First-principles data

HSE06 predicts that RbKCd₂Cl₄Br₂ (#139) has a heat of formation of -1.51 eV/atom. HSE06 predicts that Hg₃MgSeTe₃ (#25) has a heat of formation of -0.46 eV/atom. r²SCAN gives Pb₆Se₃TeS₂ (#12) a heat of formation of -0.64 eV/atom. vdW-DF3-opt1 predicts that CuZnGe (#216) has a heat of formation of 0.01 eV/atom. r²SCAN+D3(BJ) predicts that In₂Ga₂Al₃As₇ (#160) has a heat of formation of -0.47 eV/atom. r²SCAN predicts that IrPd₃ (#139) has a heat of formation of 0.15 eV/atom. SevenNet-0 (machine-learned potential) gives Ag2O3 (Fdd2) a heat of formation of 0.05 eV/atom. Measurements on it find a formation enthalpy of 33.91 kJ/mol. r²SCAN gives BaSr2Pb3S6 (C2/m) a heat of formation of -1.57 eV/atom. PET-OMat-S (machine-learned potential) predicts that SnGe7 (Pmm2) has a heat of formation of 0.02 eV/atom. PBEsol predicts that HfWGeSi₃ (#99) has a heat of formation of -0.36 eV/atom. MS2 gives BaCu₂Al (#166) a heat of formation of -0.17 eV/atom. PET-MAD-S 1.6+D3(BJ) (machine-learned potential) predicts that TlGaSSe (#186) has a heat of formation of -0.46 eV/atom. r²SCAN+D3(BJ) gives BaMgB₂O₅ (#5) a heat of formation of -2.93 eV/atom. r²SCAN gives LuSc₂AlO₆ (#146) a heat of formation of -3.64 eV/atom. OFR2 gives Ti2TaLi (P4/mmm) (remark: doubtful: it includes the strain energy of another functional's geometry) a heat of formation of 0.25 eV/atom. r²SCAN+D3(BJ)-ATM gives Li₂Ca₂Br₃Cl₃ (#1) (remark: doubtful: it includes the strain energy of another functional's geometry) a heat of formation of -2.37 eV/atom. LDA gives HgBe4STe4 (R3m) (remark: doubtful: it includes the strain energy of another functional's geometry) a heat of formation of -0.32 eV/atom. rVV10 gives Zr₃STe₃Se₂ (#1) a heat of formation of -1.13 eV/atom. HSE06 predicts that CaCdZnO3 (P21/m) has a heat of formation of -1.81 eV/atom. r²SCAN predicts that SrNiAuAg (#160) has a heat of formation of -0.20 eV/atom. optB88-vdW gives GaAl₃SbAs₃ (#156) (remark: doubtful: it includes the strain energy of another functional's geometry) a heat of formation of -0.39 eV/atom. HSE06 gives In₄TeN₃ (#221) (remark: doubtful: it includes the strain energy of another functional's geometry) a heat of formation of 0.95 eV/atom. LAK predicts that Ba2OS (R-3m) has a heat of formation of -2.55 eV/atom. PET-OMAD-S (machine-learned potential) predicts that RbNa₂Sc₃Se₆ (#8) has a heat of formation of -1.55 eV/atom. PET-OMat-S (machine-learned potential) gives BaPt₄Zn (#216) a heat of formation of -0.41 eV/atom. MACE-MPA-0 (machine-learned potential) predicts that Cu2CdSiS3Se (Cm) has a heat of formation of -0.48 eV/atom. LDA predicts that Ga₄Al₃N₇ (#160) (remark: doubtful: it includes the strain energy of another functional's geometry) has a heat of formation of -1.21 eV/atom. HSE06+D3(BJ) predicts that SnSTe (#156) has a heat of formation of -0.29 eV/atom. r²SCAN gives Ag₂LuGaSe₄ (#82) a heat of formation of -0.85 eV/atom. PBEsol gives La3LuS4 (Cmmm) a heat of formation of -2.17 eV/atom. LDA predicts that BeCuAgGeTe₄ (#82) (remark: doubtful: it includes the strain energy of another functional's geometry) has a heat of formation of -0.06 eV/atom. PBEsol predicts that CdZn₂S₃ (#186) has a heat of formation of -0.74 eV/atom.